{"compound": "reaction Rh(CH2CHCHCH2)Cp(g) + 18 N2O(g) → Rh(s) + 9 CO2(g) + 11/2 H2(g) + 18 N2(g)", "method": "optB88-vdW//rev-vdW-DF2", "remark": "this method missed its lab check, putting depositions too far uphill", "reaction energy (electronic) [eV]": -43.50, "reaction free energy ΔG(T = 200 °C, pi = 1 bar for each gas) [eV]": -54.18, "reaction free energy ΔG(T = 300 °C, pi = 1 bar for each gas) [eV]": -56.05, "reaction free energy ΔG(T = 400 °C, pi = 1 bar for each gas) [eV]": -57.97}